Calculated properties

With r2SCAN, we obtain for Hf2MnCo3 (space group P63/mmc) a size of the spin moment per hafnium atom with spin-orbit interaction included of 0.36 μB, a size of the spin moment per manganese atom with spin-orbit interaction included of 2.82 μB, a size of the spin moment per cobalt atom with spin-orbit interaction included of 1.32 μB and a total spin magnetic moment with spin-orbit coupling of 5.08 μB per formula unit.